| Formula | Case | Method | Remark | ¹¹⁵In NQCC (C_Q) [MHz] |
|---|---|---|---|---|
| amorphous oxide with a metal composition of In:Ga:Zn = 4:1:1 | In atom (bonded to 6 O; to 5 O without the defect; 3.91 Å from the defect) at interstitial H (charge -1; as H on metal; nearest metals In at 1.8 Å, In at 2.0 Å, In at 2.4 Å, In at 3.2 Å and In at 3.6 Å) | HSE06 on r2SCAN geometries | such values missed their lab check, which had only other elements; a learned potential made the glass; the structure isn't a minimum in HSE06; usually not the lowest form at this charge; includes a lasting rearrangement of the glass | -219 |